Formula	Case	Theory	Remark	Intrinsic coercive field from the path's steepest slope (forward) [MV/cm]	Intrinsic coercive field from the path's steepest slope (backward) [MV/cm]
Sr-doped polar orthorhombic (Pca2_1) ZrO2 with Sr on 3.12% of cation sites, compensating vacancies on 1.56% and uncompensated vacancies on 3.12% of the O sites	at zero stress, one Zr31SrO61 SQS realization, spatially uniform switching, roles of polar and spacer layers exchanged	PBEsol	the same calculation in r2SCAN+rVV10 missed its lab check; real films switch at far lower fields	8.0	4.0
HfO2:Ti (Pca2₁, Ti on 12.5% of cation sites)	(001) layer under equibiaxial strain of 0%, one Hf28Ti4O64 special quasi-random cell, domain-wall-free switching with interchange of spacer and polar sublayers	PBEsol	the same calculation in r2SCAN+rVV10 missed its lab check; real films switch at far lower fields	21.6	21.9
Zn and Si co-doped wurtzite AlN (16.7% and 16.7% of cation sites, respectively)	(0001) layer under equibiaxial strain of 0%, one Al32Zn8Si8N48 special quasi-random cell, domain-wall-free polarity inversion through the h-BN-like layered structure	r2SCAN	the same calculation in r2SCAN+rVV10 missed its lab check; real films switch at far lower fields	42.2	42.9
Sc-doped polar orthorhombic (Pca2_1) ZrO2 with Sc on 6.25% of cation sites, compensating vacancies on 1.56% and uncompensated vacancies on 3.12% of the O sites	fully relaxed, one Zr30Sc2O61 SQS, uniform switching through the tetragonal P4_2/nmc structure	PBEsol	the same calculation in r2SCAN+rVV10 missed its lab check; probably an upper bound; real films switch at far lower fields	7.3	7.3
vacancy-compensated Sr-doped Pca2₁ Hf0.5Zr0.5O2, Sr on 3.12% of cation sites and vacancies on 1.56% of O sites	(111) layer under equibiaxial strain of -2%, one Zr16Hf15SrO63 special quasi-random cell, domain-wall-free switching with interchange of spacer and polar sublayers	LDA	the same calculation in r2SCAN+rVV10 missed its lab check; real films switch at far lower fields	8.6	4.7
Hf-doped wurtzite ZnO with Hf on 2.08% of cation sites and charge-compensating vacancies on 2.08% of cation sites	zero external stress, single Zn46HfO48 SQS cell, concerted ferroelectric switching via layered hexagonal geometry	PBEsol	the same calculation in r2SCAN+rVV10 missed its lab check; real films switch at far lower fields	13.9	14.3
polar orthorhombic (Pca21) ZrO2	(011) film at +3% biaxial strain, uniform polarization reversal with the polar and spacer layers swapping roles	LDA	the same calculation in r2SCAN+rVV10 missed its lab check; real films switch at far lower fields	9.7	9.8
Mg and Zr co-doped wurtzite AlN (16.7% and 16.7% of cation sites, respectively)	(0001) layer under equibiaxial strain of +2%, one Al32Mg8Zr8N48 special quasi-random cell, domain-wall-free polarity inversion through the h-BN-like layered structure	r²SCAN+rVV10	this method missed its lab check; real films switch at far lower fields	16.0	15.2